formula  case  functional  remark  result
reaction C6H6* → cyclo[CCHCHCHCHCH]* + H* on Si-terminated tetragonal WSi2(112) precovered with 14.5 Si per nm²  1.24 nm² cell  optB88-vdW//rev-vdW-DF2  not checked against measurements; the layer rearranges into a lower form than its reference; an adsorbed state may be short-lived; the surface itself rearranges; the search may have missed a lower arrangement of the layer  reaction energy with each species adsorbed separately -0.73 eV
otherwise H-covered Ge(001)-2×1  reaction PH2* + H* → PH* + H2(g) (elimination from an adsorbed fragment; the group's H leaves with the other site's H) at the two atoms of one dimer (Ge-PH2 and Ge-H), 2.56 nm² cell  RPBE//r²SCAN+rVV10  not checked against measurements  energy of reaction to the separated products, best of the sites examined 0.91 eV
the reaction H2* → 2 H* on Al-terminated RuAl(100) precovered with 20.5 H per nm²  1.07 nm² cell  rev-vdW-DF2  not checked against measurements  reaction energy with each species adsorbed separately 0.20 eV
surface reaction AlI3* → AlI2* + I* over η2-CuAl(001) (Al/Cu termination, b < c < a setting)  -  RPBE//rev-vdW-DF2  this method puts whole depositions too far uphill  reaction energy with each species adsorbed separately 0.00 eV
reaction N2H4* → NH2NH* + H* on Ru(10-15) precovered with 2.2 TMM per nm²  1.35 nm² cell, tmm: trimethylenemethane  rev-vdW-DF2  not checked against measurements; the layer rearranges into a lower form than its reference; the layer has a lower arrangement that the search missed; the search may have missed a lower arrangement of the layer  reaction energy with each species adsorbed separately -0.54 eV
reaction Zr(C2H5)Cp2Cl* → Zr(C2H4)Cp2Cl* + H* on Al-terminated D023-ZrAl3(110)  -  rev-vdW-DF2  this method puts whole depositions too far uphill  reaction energy with each species adsorbed separately -0.12 eV
GeS2 in non-crystalline form  reaction S-S + CH3OH → S-OCH3 + H-S of one molecule with one S-S bond, at one 2.05 Å bond picked as typical, with the attacked S bonded to 1 S and 1 Ge, and the leaving S to 1 S and 1 Ge at an angle of 101° to the bond  rev-vdW-DF2 on r²SCAN+rVV10 geometries  the same calculation in r2SCAN+rVV10 missed its lab check on reaction energies; a learned potential made the glass  energy of reaction from the separated gas molecule and glass, negative when energetically favored 0.72 eV
CH3CH2I(a) → CH2CH2I(a) + H(a) on the Pt(111) facet  -  RPBE//rev-vdW-DF2  not checked against measurements  reaction energy with each species adsorbed separately 0.30 eV